{"formula": "bilayer of GaSe-type Ga2SSe (S-Ga-Ga-Se from the bottom) sliding from AbbA BccB to AbbA CaaC stacking", "case": "sites lettered from the bottom, anions in capitals", "xc": "r2SCAN+rVV10", "remark": "not checked against measurements", "sliding barrier (out of AbbA CaaC stacking) [meV per unit cell]": 12.36}
{"formula": "bilayer of MoSSe (S-Mo-Se from the bottom) on MoSSe (Se-Mo-S from the bottom) sliding from AbA BcB to AbA CaC stacking", "case": "under a vertical pressure of 2 GPa, sites lettered from the bottom, anions in capitals", "xc": "rev-vdW-DF2", "remark": "not checked against measurements; sensitive to the choice of valence shells", "activation energy for interlayer sliding [meV per unit cell]": 30.10, "interlayer sliding barrier per unit area [meV Å⁻²]": 3.336, "τ_max for interlayer sliding [MPa]": 901}
{"formula": "0°-aligned WS2 bilayer undergoing interlayer slip from AbA-BcB to AbA-CaC stacking", "case": "under a vertical pressure of 8 GPa, sites lettered from the bottom, anions in capitals", "xc": "rev-vdW-DF2", "remark": "not checked against measurements; this method probably binds layers somewhat too strongly", "activation energy for interlayer sliding [meV per unit cell]": 59.29, "interlayer sliding barrier per unit area [meV Å⁻²]": 6.812}
{"formula": "a bilayer of BiTeBr (Te-Bi-Br from the bottom) sliding from AbC AcB to AbC BaC stacking", "case": "sites lettered from the bottom, anions in capitals", "xc": "r2SCAN+rVV10", "remark": "not checked against measurements", "sliding energy barrier per unit cell out of AbC AcB stacking [meV per unit cell]": 16.92, "interlayer shear strength τs out of AbC BaC stacking [MPa]": 277}